Calculated properties

With r²SCAN, we obtain for MnCo2PdN (P42/mmc) an average volume per atom of 11 Å3/atom.
Calculations on AuSbTe (#12) with r²SCAN yield a calculated E_gap of 0.0 eV.